{"formula": "SnSr2Te2S2", "sg": "P2_1/m", "xc": "HSE06", "calculated minimum vertical gap between the valence and conduction bands [eV]": 1.21, "calculated band-gap energy (incl. SOC) [eV]": 0.86, "calculated min. direct gap (incl. SOC) [eV]": 1.13}
{"formula": "La2PH3", "sg": "P-3m1", "xc": "HSE06", "calculated minimum vertical gap between the valence and conduction bands [eV]": 1.98, "calculated band-gap energy (incl. SOC) [eV]": 1.51}
{"formula": "PuBe2CsF8", "sg": "R32", "xc": "HSE06", "calculated minimum vertical gap between the valence and conduction bands [eV]": 3.76}
{"formula": "Rb2Tl2PbCl6", "sg": "C2/m", "xc": "HSE06", "calculated minimum vertical gap between the valence and conduction bands [eV]": 4.30, "calculated band-gap energy (incl. SOC) [eV]": 3.66, "calculated min. direct gap (incl. SOC) [eV]": 3.78}
{"formula": "CeLiCsCl6", "sg": "P-31c", "xc": "HSE06", "calculated minimum vertical gap between the valence and conduction bands [eV]": 3.29, "calculated band-gap energy (incl. SOC) [eV]": 3.21}
{"formula": "MoW3Tl2O12", "sg": "C2/m", "xc": "HSE06", "calculated minimum vertical gap between the valence and conduction bands [eV]": 1.31}
{"formula": "In2TlLi3O6", "sg": "C2/m", "xc": "HSE06", "calculated minimum vertical gap between the valence and conduction bands [eV]": 3.17, "calculated band-gap energy (incl. SOC) [eV]": 3.02, "calculated min. direct gap (incl. SOC) [eV]": 3.16}
{"formula": "AgNaCsBr3", "sg": "P2_1/m", "xc": "HSE06", "calculated minimum vertical gap between the valence and conduction bands [eV]": 3.73, "calculated band-gap energy (incl. SOC) [eV]": 3.64}
{"formula": "NiMgCl4", "sg": "Imma", "xc": "HSE06", "calculated minimum vertical gap between the valence and conduction bands [eV]": 4.52}
{"formula": "ordered CdTe0.25Se0.75", "sg": "P-43m", "xc": "HSE06", "calculated minimum vertical gap between the valence and conduction bands [eV]": 1.40, "calculated band-gap energy (incl. SOC) [eV]": 1.21, "calculated min. direct gap (incl. SOC) [eV]": 1.21}
{"formula": "C2H8N6O2", "sg": "Pna2_1", "xc": "HSE06", "calculated minimum vertical gap between the valence and conduction bands [eV]": 6.85, "calculated band-gap energy (incl. SOC) [eV]": 6.75}
{"formula": "KNi3AlSi3O12H2", "sg": "P1", "xc": "r²SCAN+U", "calculated minimum vertical gap between the valence and conduction bands [eV]": 3.53}
{"formula": "scheelite-type potassium tetraoxorhenate(VII)", "xc": "GW (G0W0@r²SCAN)", "calculated minimum vertical gap between the valence and conduction bands [eV]": 7.32, "Z factor at the valence band edge": 0.77, "CBM quasiparticle weight Z": 0.82, "calculated band-gap energy (incl. SOC) [eV]": 7.28, "calculated min. direct gap (incl. SOC) [eV]": 7.28}
{"formula": "C13H8Br3NO", "sg": "P-1", "xc": "HSE06", "calculated minimum vertical gap between the valence and conduction bands [eV]": 2.96, "calculated band-gap energy (incl. SOC) [eV]": 2.88}
{"formula": "C4H4O3N2", "sg": "P-1", "xc": "HSE06", "calculated minimum vertical gap between the valence and conduction bands [eV]": 3.76, "calculated band-gap energy (incl. SOC) [eV]": 3.65}
{"formula": "NpGaCs2Br6", "sg": "C2/m", "xc": "HSE06", "calculated minimum vertical gap between the valence and conduction bands [eV]": 3.38}
{"formula": "Nb2MnCa2O8", "sg": "C2/c", "xc": "r²SCAN+U", "calculated minimum vertical gap between the valence and conduction bands [eV]": 2.91}
{"formula": "Li2ZnGeF6", "sg": "R3", "xc": "r²SCAN", "calculated minimum vertical gap between the valence and conduction bands [eV]": 4.48}
{"formula": "W2LuLiO8", "sg": "P2/c", "xc": "HSE06", "calculated minimum vertical gap between the valence and conduction bands [eV]": 5.24, "calculated band-gap energy (incl. SOC) [eV]": 5.10, "calculated min. direct gap (incl. SOC) [eV]": 5.22}
{"formula": "SnRb2Te2Se", "sg": "P-1", "xc": "HSE06", "calculated minimum vertical gap between the valence and conduction bands [eV]": 2.31, "calculated band-gap energy (incl. SOC) [eV]": 2.15, "calculated min. direct gap (incl. SOC) [eV]": 2.18}
{"formula": "o-lithium tetrahydridoborate", "xc": "GW (G0W0@r²SCAN)", "calculated minimum vertical gap between the valence and conduction bands [eV]": 10.57, "Z factor at the valence band edge": 0.82, "CBM quasiparticle weight Z": 0.86}
{"formula": "AgCsH2Cl4", "sg": "I222", "xc": "HSE06", "calculated minimum vertical gap between the valence and conduction bands [eV]": 5.05, "calculated band-gap energy (incl. SOC) [eV]": 4.84}
{"formula": "Co3(N2H4)2(N3)6", "sg": "P21/c", "xc": "HSE06", "calculated minimum vertical gap between the valence and conduction bands [eV]": 3.62}
{"formula": "Hg3GeTe2F6", "sg": "P-3m1", "xc": "HSE06", "calculated minimum vertical gap between the valence and conduction bands [eV]": 3.66, "calculated band-gap energy (incl. SOC) [eV]": 3.25, "calculated min. direct gap (incl. SOC) [eV]": 3.53}